DFT results

Calculations on an O atom (neighbours Zn at 1.94 Å (which has 4 O), Zn at 1.97 Å (5 O), Zn at 1.99 Å (4 O), Zn at 2.06 Å (4 O)) in a-Ga-Zn-O (cation ratio Ga:Zn = 1:5) (quenched structure 6, no defects, broadening of 1 eV, energy axis shifted so the ZnO peak matches experiment) with LAK with a full core hole on r²SCAN geometries (remark: such values missed their lab check; a learned potential made the glass) yield a rising-edge energy at 0.25 Mb in the O K-edge absorption spectrum of 532.27 eV, an O K-edge XAS centroid (528–548 eV) of 538.36 eV, an O K-edge XANES peak energy (peak 1 of 4) of 534.9 eV, an O K-edge XAS peak position (peak 2 of 4) of 538.2 eV, a photon energy at the 3rd of 4 O K-edge absorption maxima of 540.6 eV and an E_peak (O K-edge XAS, peak 4 of 4) of 546.2 eV.
Calculations on an O atom (neighbours Ga at 1.87 Å (which has 4 O), In at 2.06 Å (4 O), In at 2.09 Å (5 O)) in amorphous In-Ga-Zn oxide (In:Ga:Zn = 2:1:2) (defect-free, quenched sample 7, 1 eV broadening, energy scale calibrated to ZnO's measured peak) with LAK with a full core hole on r²SCAN geometries (remark: such values missed their lab check; a learned potential made the glass) yield a rising-edge energy at 0.25 Mb in the O K-edge absorption spectrum of 531.71 eV, an O K-edge XAS centroid (528–548 eV) of 538.45 eV, an O K-edge XANES peak energy (peak 1 of 4) of 533.1 eV, an O K-edge XAS peak position (peak 2 of 4) of 534.7 eV, a photon energy at the 3rd of 4 O K-edge absorption maxima of 536.5 eV and an E_peak (O K-edge XAS, peak 4 of 4) of 539.1 eV.
With LAK with a full core hole on r²SCAN geometries, we obtain for an O atom (neighbours Ga at 1.81 Å (which has 4 O), Ga at 1.86 Å (4 O), Ga at 1.93 Å (5 O)) in amorphous In-Ga oxide (In:Ga = 1:5) (defect-free, quenched sample 5, 1 eV broadening, energy scale calibrated to ZnO's measured peak) (remark: such values missed their lab check; a learned potential made the glass) a rising-edge energy at 0.25 Mb in the O K-edge absorption spectrum of 533.13 eV, an O K-edge XAS centroid (528–548 eV) of 539.14 eV, an O K-edge XANES peak energy (peak 1 of 3) of 535.2 eV, an O K-edge XAS peak position (peak 2 of 3) of 537.7 eV and a photon energy at the 3rd of 3 O K-edge absorption maxima of 544.5 eV.
With LAK with a full core hole on r²SCAN geometries, we obtain for an O atom (neighbours Ga at 1.90 Å (which has 4 O), Ga at 2.02 Å (5 O), In at 2.04 Å (4 O); 3.97 Å from the defect) at an O vacancy (charge +2; the missing O was bonded to 3 Ga; nearest metals Ga at 2.1 Å, Ga at 2.4 Å, Ga at 2.5 Å, In at 3.2 Å and Ga at 3.3 Å) in a-In-Ga-O (cation ratio In:Ga = 1:2) (1 eV broadening, energies calibrated against the measured ZnO peak) (remark: such values missed their lab check; a learned potential made the glass) a rising-edge energy at 0.25 Mb in the O K-edge absorption spectrum of 531.93 eV, an O K-edge XAS centroid (528–548 eV) of 538.60 eV, an O K-edge XANES peak energy (peak 1 of 4) of 533.9 eV, an O K-edge XAS peak position (peak 2 of 4) of 538.2 eV, a photon energy at the 3rd of 4 O K-edge absorption maxima of 541.8 eV and an E_peak (O K-edge XAS, peak 4 of 4) of 545.2 eV.
With LAK with a full core hole on r²SCAN geometries, we obtain for an O atom (neighbours Ga at 1.84 Å (which has 4 O), Ga at 1.87 Å (5 O), Ga at 2.06 Å (5 O)) in amorphous form of Ga2O3 (quenched structure 7, no defects, broadening of 1 eV, energy axis shifted so the ZnO peak matches experiment) (remark: such values missed their lab check; a learned potential made the glass) a rising-edge energy at 0.25 Mb in the O K-edge absorption spectrum of 532.52 eV, an O K-edge XAS centroid (528–548 eV) of 538.80 eV, an O K-edge XANES peak energy (peak 1 of 3) of 535.7 eV, an O K-edge XAS peak position (peak 2 of 3) of 537.7 eV and a photon energy at the 3rd of 3 O K-edge absorption maxima of 539.1 eV.
Calculations on an O atom (of a hydroxyl; neighbours In at 2.10 Å (which has 6 O), In at 2.11 Å (5 O), In at 2.25 Å (6 O); H at 0.991 Å; 0.99 Å from the defect) at interstitial H (charge +1; as a hydroxyl; nearest metals In at 2.3 Å, In at 2.6 Å, In at 2.7 Å, In at 2.9 Å and In at 3.3 Å) in amorphous 3:1:1 indium-gallium-zinc oxide (1 eV broadening, energies calibrated against the measured ZnO peak) with r²SCAN with a full core hole (remark: such values missed their lab check; a learned potential made the glass; includes a lasting rearrangement of the glass) yield a rising-edge energy at 0.25 Mb in the O K-edge absorption spectrum of 533.64 eV, an O K-edge XAS centroid (528–548 eV) of 539.85 eV, an O K-edge XANES peak energy (peak 1 of 4) of 536.4 eV, an O K-edge XAS peak position (peak 2 of 4) of 539.3 eV, a photon energy at the 3rd of 4 O K-edge absorption maxima of 541.2 eV and an E_peak (O K-edge XAS, peak 4 of 4) of 543.7 eV.
With r²SCAN with a full core hole, we obtain for an O atom (of a hydroxyl; neighbours Ga at 2.01 Å (which has 5 O), In at 2.18 Å (6 O), In at 2.38 Å (6 O); H at 0.972 Å; 0.97 Å from the defect) at interstitial H (charge +1; as a hydroxyl; nearest metals Ga at 2.5 Å, In at 2.6 Å, In at 2.8 Å, In at 2.8 Å and In at 3.1 Å) in amorphous In-Ga-Zn oxide (In:Ga:Zn = 2:3:1) (1 eV broadening, energy scale calibrated to ZnO's measured peak) (remark: such values missed their lab check; a learned potential made the glass) a rising-edge energy at 0.25 Mb in the O K-edge absorption spectrum of 533.87 eV, an O K-edge XAS centroid (528–548 eV) of 539.47 eV, an O K-edge XANES peak energy (peak 1 of 2) of 536.1 eV and an O K-edge XAS peak position (peak 2 of 2) of 540.8 eV.
With LAK with a full core hole on r²SCAN geometries, we obtain for an O atom (neighbours Zn at 1.90 Å (which has 4 O), In at 2.13 Å (6 O), In at 2.17 Å (6 O), In at 2.40 Å (6 O)) in amorphous In-Ga-Zn oxide (In:Ga:Zn = 5:1:6) (defect-free, quenched sample 7, 1 eV broadening, energy scale calibrated to ZnO's measured peak) (remark: such values missed their lab check; a learned potential made the glass) a rising-edge energy at 0.25 Mb in the O K-edge absorption spectrum of 531.85 eV, an O K-edge XAS centroid (528–548 eV) of 538.25 eV, an O K-edge XANES peak energy (peak 1 of 3) of 534.1 eV, an O K-edge XAS peak position (peak 2 of 3) of 538.6 eV and a photon energy at the 3rd of 3 O K-edge absorption maxima of 545.3 eV.
Calculations on an O atom (neighbours Ga at 2.00 Å (which has 5 O), In at 2.11 Å (4 O), Zn at 2.14 Å (4 O), In at 2.26 Å (5 O); 2.76 Å from the defect) at an O vacancy (charge +2; the missing O was bonded to 2 In, 1 Ga and 1 Zn; nearest metals Ga at 2.0 Å, Zn at 2.0 Å, In at 2.2 Å, In at 2.7 Å and In at 2.8 Å) in amorphous InGaZnO4 with a low mass density of 5.53 g cm⁻³ (1 eV broadening, energies calibrated against the measured ZnO peak) with r²SCAN with a full core hole (remark: such values missed their lab check; a learned potential made the glass) yield a rising-edge energy at 0.25 Mb in the O K-edge absorption spectrum of 531.45 eV, an O K-edge XAS centroid (528–548 eV) of 538.26 eV, an O K-edge XANES peak energy (peak 1 of 5) of 532.5 eV, an O K-edge XAS peak position (peak 2 of 5) of 534.3 eV, a photon energy at the 3rd of 5 O K-edge absorption maxima of 536.3 eV and an E_peak (O K-edge XAS, peak 4 of 5) of 538.4 eV.
Calculations on an O atom (neighbours Zn at 1.93 Å (which has 4 O), Zn at 1.94 Å (4 O), Zn at 1.99 Å (4 O), Zn at 2.00 Å (4 O)) in a-In-Zn-O (cation ratio In:Zn = 1:2) (quenched structure 6, no defects, broadening of 1 eV, energy axis shifted so the ZnO peak matches experiment) with LAK with a full core hole on r²SCAN geometries (remark: such values missed their lab check; a learned potential made the glass) yield a rising-edge energy at 0.25 Mb in the O K-edge absorption spectrum of 532.36 eV, an O K-edge XAS centroid (528–548 eV) of 538.66 eV, an O K-edge XANES peak energy (peak 1 of 2) of 534.4 eV and an O K-edge XAS peak position (peak 2 of 2) of 536.4 eV.
Calculations on an O atom (of a hydroxyl; neighbours Zn at 1.89 Å (which has 4 O), Zn at 1.89 Å (4 O); H at 0.992 Å; 0.99 Å from the defect) at interstitial H (charge +1; as a hydroxyl; nearest metals Zn at 2.3 Å, Ga at 2.4 Å, Zn at 2.5 Å, Ga at 2.7 Å and Ga at 3.2 Å) in amorphous Ga-Zn oxide (Ga:Zn = 2:1) (1 eV broadening, energy scale calibrated to ZnO's measured peak) with r²SCAN with half a core hole (remark: such values missed their lab check; a learned potential made the glass; includes a lasting rearrangement of the glass) yield a rising-edge energy at 0.25 Mb in the O K-edge absorption spectrum of 533.42 eV, an O K-edge XAS centroid (528–548 eV) of 540.44 eV, an O K-edge XANES peak energy (peak 1 of 3) of 535.8 eV, an O K-edge XAS peak position (peak 2 of 3) of 538.1 eV and a photon energy at the 3rd of 3 O K-edge absorption maxima of 540.7 eV.
With r²SCAN with half a core hole, we obtain for an O atom (neighbours Ga at 1.89 Å (which has 4 O), Zn at 2.07 Å (5 O), Zn at 2.09 Å (4 O), In at 2.20 Å (6 O)) in amorphous In-Ga-Zn oxide (In:Ga:Zn = 2:1:3) (defect-free, quenched sample 5, 1 eV broadening, energy scale calibrated to ZnO's measured peak) (remark: such values missed their lab check; a learned potential made the glass) a rising-edge energy at 0.25 Mb in the O K-edge absorption spectrum of 532.40 eV, an O K-edge XAS centroid (528–548 eV) of 538.95 eV, an O K-edge XANES peak energy (peak 1 of 2) of 534.6 eV and an O K-edge XAS peak position (peak 2 of 2) of 537.5 eV.
Calculations on an O atom (of a hydroxyl; neighbours Zn at 1.94 Å (which has 4 O), Zn at 2.03 Å (4 O), Zn at 2.26 Å (4 O); H at 0.983 Å; 0.98 Å from the defect) at interstitial H (charge +1; as a hydroxyl; nearest metals Zn at 2.2 Å, Zn at 2.4 Å, Zn at 2.4 Å, Zn at 2.7 Å and In at 2.7 Å) in amorphous In-Zn oxide (In:Zn = 1:5) (1 eV broadening, energy scale calibrated to ZnO's measured peak) with r²SCAN with half a core hole (remark: such values missed their lab check; a learned potential made the glass; includes a lasting rearrangement of the glass) yield a rising-edge energy at 0.25 Mb in the O K-edge absorption spectrum of 533.19 eV, an O K-edge XAS centroid (528–548 eV) of 540.10 eV, an O K-edge XANES peak energy (peak 1 of 2) of 539.5 eV and an O K-edge XAS peak position (peak 2 of 2) of 541.6 eV.
Calculations on an O atom (neighbours Zn at 2.03 Å (which has 4 O), In at 2.10 Å (5 O), Zn at 2.10 Å (4 O), In at 2.20 Å (5 O)) in a-In-Zn-O (cation ratio In:Zn = 1:1) (quenched structure 7, no defects, broadening of 1 eV, energy axis shifted so the ZnO peak matches experiment) with r²SCAN with half a core hole (remark: such values missed their lab check; a learned potential made the glass) yield a rising-edge energy at 0.25 Mb in the O K-edge absorption spectrum of 531.30 eV, an O K-edge XAS centroid (528–548 eV) of 538.67 eV, an O K-edge XANES peak energy (peak 1 of 4) of 533.8 eV, an O K-edge XAS peak position (peak 2 of 4) of 535.6 eV, a photon energy at the 3rd of 4 O K-edge absorption maxima of 539.4 eV and an E_peak (O K-edge XAS, peak 4 of 4) of 545.0 eV.
With r²SCAN with half a core hole, we obtain for an O atom (neighbours Ga at 1.81 Å (which has 4 O), Ga at 1.92 Å (5 O), Ga at 1.97 Å (5 O)) in amorphous 1:4:1 indium-gallium-zinc oxide (quenched structure 8, no defects, broadening of 1 eV, energy axis shifted so the ZnO peak matches experiment) (remark: such values missed their lab check; a learned potential made the glass) a rising-edge energy at 0.25 Mb in the O K-edge absorption spectrum of 532.46 eV, an O K-edge XAS centroid (528–548 eV) of 539.09 eV, an O K-edge XANES peak energy (peak 1 of 3) of 535.0 eV, an O K-edge XAS peak position (peak 2 of 3) of 539.2 eV and a photon energy at the 3rd of 3 O K-edge absorption maxima of 542.7 eV.
Calculations on an O atom (neighbours Ga at 1.89 Å (which has 4 O), Ga at 1.97 Å (4 O), In at 2.23 Å (6 O), In at 2.43 Å (5 O); 3.97 Å from the defect) at an O vacancy (charge +2; the missing O was bonded to 2 In and 2 Ga; nearest metals Ga at 2.0 Å, Ga at 2.1 Å, In at 2.6 Å, In at 2.7 Å and In at 3.6 Å) in a-In-Ga-O (cation ratio In:Ga = 3:1) (1 eV broadening, energies calibrated against the measured ZnO peak) with r²SCAN with half a core hole (remark: such values missed their lab check; a learned potential made the glass) yield a rising-edge energy at 0.25 Mb in the O K-edge absorption spectrum of 532.52 eV, an O K-edge XAS centroid (528–548 eV) of 538.61 eV, an O K-edge XANES peak energy (peak 1 of 2) of 535.5 eV and an O K-edge XAS peak position (peak 2 of 2) of 539.0 eV.
With r²SCAN with half a core hole, we obtain for an O atom (neighbours Ga at 1.89 Å (which has 6 O), Ga at 1.89 Å (4 O), Ga at 1.94 Å (4 O)) in a-Ga-Zn-O (cation ratio Ga:Zn = 5:1) (quenched structure 6, no defects, broadening of 1 eV, energy axis shifted so the ZnO peak matches experiment) (remark: such values missed their lab check; a learned potential made the glass) a rising-edge energy at 0.25 Mb in the O K-edge absorption spectrum of 532.42 eV, an O K-edge XAS centroid (528–548 eV) of 539.34 eV, an O K-edge XANES peak energy (peak 1 of 4) of 535.6 eV, an O K-edge XAS peak position (peak 2 of 4) of 537.1 eV, a photon energy at the 3rd of 4 O K-edge absorption maxima of 542.9 eV and an E_peak (O K-edge XAS, peak 4 of 4) of 546.6 eV.
With r²SCAN with half a core hole, we obtain for an O atom (neighbours In at 2.05 Å (which has 6 O), In at 2.08 Å (6 O), In at 2.15 Å (6 O)) in a-In-Ga-O (cation ratio In:Ga = 2:1) (quenched structure 6, no defects, broadening of 1 eV, energy axis shifted so the ZnO peak matches experiment) (remark: such values missed their lab check; a learned potential made the glass) a rising-edge energy at 0.25 Mb in the O K-edge absorption spectrum of 531.43 eV, an O K-edge XAS centroid (528–548 eV) of 538.40 eV, an O K-edge XANES peak energy (peak 1 of 3) of 533.8 eV, an O K-edge XAS peak position (peak 2 of 3) of 536.2 eV and a photon energy at the 3rd of 3 O K-edge absorption maxima of 539.0 eV.
Calculations on an O atom (neighbours Zn at 1.94 Å (which has 4 O), In at 2.09 Å (6 O), In at 2.27 Å (6 O), In at 2.30 Å (6 O)) in a-In-Zn-O (cation ratio In:Zn = 2:1) (quenched structure 3, no defects, broadening of 1 eV, energy axis shifted so the ZnO peak matches experiment) with r²SCAN with a full core hole (remark: such values missed their lab check; a learned potential made the glass) yield a rising-edge energy at 0.25 Mb in the O K-edge absorption spectrum of 531.61 eV, an O K-edge XAS centroid (528–548 eV) of 538.28 eV, an O K-edge XANES peak energy (peak 1 of 4) of 533.3 eV, an O K-edge XAS peak position (peak 2 of 4) of 536.5 eV, a photon energy at the 3rd of 4 O K-edge absorption maxima of 541.0 eV and an E_peak (O K-edge XAS, peak 4 of 4) of 545.0 eV.
With r²SCAN with a full core hole, we obtain for an O atom (neighbours Ga at 1.84 Å (which has 4 O), Ga at 1.88 Å (4 O), Zn at 1.95 Å (4 O)) in amorphous In-Ga-Zn oxide (In:Ga:Zn = 1:1:2) (defect-free, quenched sample 7, 1 eV broadening, energy scale calibrated to ZnO's measured peak) (remark: such values missed their lab check; a learned potential made the glass) a rising-edge energy at 0.25 Mb in the O K-edge absorption spectrum of 532.46 eV, an O K-edge XAS centroid (528–548 eV) of 538.74 eV, an O K-edge XANES peak energy (peak 1 of 3) of 534.6 eV, an O K-edge XAS peak position (peak 2 of 3) of 537.6 eV and a photon energy at the 3rd of 3 O K-edge absorption maxima of 540.9 eV.
With r²SCAN with a full core hole, we obtain for an O atom (neighbours In at 2.06 Å (which has 5 O), In at 2.06 Å (5 O), In at 2.11 Å (6 O); 2.77 Å from the defect) at an O vacancy (charge 0; the missing O was bonded to 3 In and 1 Ga; nearest metals Ga at 1.5 Å, In at 2.0 Å, In at 2.4 Å, In at 2.5 Å and Ga at 3.5 Å) in a-In-Ga-O (cation ratio In:Ga = 1:1) (1 eV broadening, energies calibrated against the measured ZnO peak) (remark: such values missed their lab check; a learned potential made the glass) a rising-edge energy at 0.25 Mb in the O K-edge absorption spectrum of 531.38 eV, an O K-edge XAS centroid (528–548 eV) of 538.33 eV, an O K-edge XANES peak energy (peak 1 of 3) of 532.6 eV, an O K-edge XAS peak position (peak 2 of 3) of 535.6 eV and a photon energy at the 3rd of 3 O K-edge absorption maxima of 539.3 eV.
With r²SCAN with half a core hole, we obtain for an O atom (neighbours In at 2.06 Å (which has 5 O), In at 2.10 Å (5 O), In at 2.17 Å (5 O); 2.54 Å from the defect) at an O vacancy (charge 0; the missing O was bonded to 3 In and 1 Ga; nearest metals Ga at 1.5 Å, In at 2.2 Å, In at 2.2 Å, In at 2.8 Å and In at 3.6 Å) in amorphous In-Ga-Zn oxide (In:Ga:Zn = 10:1:1) (1 eV broadening, energy scale calibrated to ZnO's measured peak) (remark: such values missed their lab check; a learned potential made the glass; the structure isn't a minimum in HSE06; includes a lasting rearrangement of the glass) a rising-edge energy at 0.25 Mb in the O K-edge absorption spectrum of 530.60 eV, an O K-edge XAS centroid (528–548 eV) of 538.01 eV, an O K-edge XANES peak energy (peak 1 of 3) of 532.0 eV, an O K-edge XAS peak position (peak 2 of 3) of 535.0 eV and a photon energy at the 3rd of 3 O K-edge absorption maxima of 539.9 eV.
Calculations on an O atom (neighbours In at 2.02 Å (which has 5 O), In at 2.03 Å (6 O), Zn at 2.09 Å (5 O); 3.99 Å from the defect) at an O vacancy (charge +2; the missing O was bonded to 4 In; nearest metals In at 2.0 Å, In at 2.6 Å, In at 2.6 Å, In at 2.7 Å and In at 3.6 Å) in amorphous 4:1:1 indium-gallium-zinc oxide (1 eV broadening, energies calibrated against the measured ZnO peak) with r²SCAN with half a core hole (remark: such values missed their lab check; a learned potential made the glass; includes a lasting rearrangement of the glass) yield a rising-edge energy at 0.25 Mb in the O K-edge absorption spectrum of 531.08 eV, an O K-edge XAS centroid (528–548 eV) of 538.59 eV, an O K-edge XANES peak energy (peak 1 of 4) of 534.5 eV, an O K-edge XAS peak position (peak 2 of 4) of 536.5 eV, a photon energy at the 3rd of 4 O K-edge absorption maxima of 538.9 eV and an E_peak (O K-edge XAS, peak 4 of 4) of 544.7 eV.
With LAK with a full core hole on r²SCAN geometries, we obtain for an O atom (neighbours In at 2.05 Å (which has 5 O), In at 2.06 Å (5 O), In at 2.14 Å (5 O)) in a-In-Zn-O (cation ratio In:Zn = 5:1) (quenched structure 2, no defects, broadening of 1 eV, energy axis shifted so the ZnO peak matches experiment) (remark: such values missed their lab check; a learned potential made the glass) a rising-edge energy at 0.25 Mb in the O K-edge absorption spectrum of 531.21 eV, an O K-edge XAS centroid (528–548 eV) of 538.28 eV, an O K-edge XANES peak energy (peak 1 of 4) of 533.0 eV, an O K-edge XAS peak position (peak 2 of 4) of 536.3 eV, a photon energy at the 3rd of 4 O K-edge absorption maxima of 541.4 eV and an E_peak (O K-edge XAS, peak 4 of 4) of 543.7 eV.
Calculations on an O atom (neighbours Ga at 1.83 Å (which has 4 O), Zn at 2.06 Å (4 O), In at 2.14 Å (5 O), Zn at 2.16 Å (5 O); 2.58 Å from the defect) at an O vacancy (charge +2; the missing O was bonded to 2 In and 1 Ga; nearest metals In at 2.2 Å, Ga at 2.3 Å, In at 2.6 Å, In at 3.0 Å and Ga at 3.4 Å) in amorphous 3:2:1 indium-gallium-zinc oxide (1 eV broadening, energies calibrated against the measured ZnO peak) with r²SCAN with half a core hole (remark: such values missed their lab check; a learned potential made the glass) yield a rising-edge energy at 0.25 Mb in the O K-edge absorption spectrum of 531.86 eV, an O K-edge XAS centroid (528–548 eV) of 538.84 eV and an energy position E_max of the only O K-edge XAS maximum of 537.3 eV.
With r²SCAN with a full core hole, we obtain for an O atom (neighbours Ga at 1.84 Å (which has 4 O), Ga at 1.86 Å (4 O), Zn at 1.95 Å (4 O)) in a-Ga-Zn-O (cation ratio Ga:Zn = 1:1) (defect-free quenched model 8 in its rearranged, lower-energy state, convolved with a 1 eV broadening function, energy axis calibrated on the observed ZnO peak) (remark: such values missed their lab check; a learned potential made the glass) a rising-edge energy at 0.25 Mb in the O K-edge absorption spectrum of 532.70 eV, an O K-edge XAS centroid (528–548 eV) of 538.66 eV, an O K-edge XANES peak energy (peak 1 of 3) of 535.3 eV, an O K-edge XAS peak position (peak 2 of 3) of 537.7 eV and a photon energy at the 3rd of 3 O K-edge absorption maxima of 546.9 eV.
Calculations on an O atom (neighbours Ga at 1.86 Å (which has 4 O), Ga at 1.91 Å (5 O), Zn at 1.94 Å (4 O)) in a-Ga-Zn-O (cation ratio Ga:Zn = 1:2) (quenched structure 6, no defects, broadening of 1 eV, energy axis shifted so the ZnO peak matches experiment) with LAK with a full core hole on r²SCAN geometries (remark: such values missed their lab check; a learned potential made the glass) yield a rising-edge energy at 0.25 Mb in the O K-edge absorption spectrum of 532.60 eV, an O K-edge XAS centroid (528–548 eV) of 538.64 eV, an O K-edge XANES peak energy (peak 1 of 2) of 534.8 eV and an O K-edge XAS peak position (peak 2 of 2) of 536.9 eV.
With LAK with a full core hole on r²SCAN geometries, we obtain for an O atom (neighbours Ga at 1.82 Å (which has 4 O), Ga at 1.85 Å (4 O), In at 2.30 Å (4 O); 3.62 Å from the defect) at an O vacancy (charge 0; the missing O was bonded to 1 In and 3 Ga; nearest metals Ga at 1.4 Å, In at 2.0 Å, Ga at 2.3 Å, Ga at 2.6 Å and Ga at 3.5 Å) in amorphous 1:2:1 indium-gallium-zinc oxide (1 eV broadening, energies calibrated against the measured ZnO peak) (remark: such values missed their lab check; a learned potential made the glass) a rising-edge energy at 0.25 Mb in the O K-edge absorption spectrum of 531.79 eV, an O K-edge XAS centroid (528–548 eV) of 538.58 eV, an O K-edge XANES peak energy (peak 1 of 3) of 533.2 eV, an O K-edge XAS peak position (peak 2 of 3) of 536.3 eV and a photon energy at the 3rd of 3 O K-edge absorption maxima of 539.3 eV.
Calculations on an O atom (neighbours Zn at 1.90 Å (which has 4 O), Zn at 1.92 Å (4 O), Zn at 2.01 Å (4 O), Zn at 2.06 Å (5 O)) in amorphous In-Zn oxide (In:Zn = 1:3) (defect-free, quenched sample 5, 1 eV broadening, energy scale calibrated to ZnO's measured peak) with LAK with a full core hole on r²SCAN geometries (remark: such values missed their lab check; a learned potential made the glass) yield a rising-edge energy at 0.25 Mb in the O K-edge absorption spectrum of 531.96 eV, an O K-edge XAS centroid (528–548 eV) of 538.91 eV, an O K-edge XANES peak energy (peak 1 of 3) of 534.3 eV, an O K-edge XAS peak position (peak 2 of 3) of 542.2 eV and a photon energy at the 3rd of 3 O K-edge absorption maxima of 544.8 eV.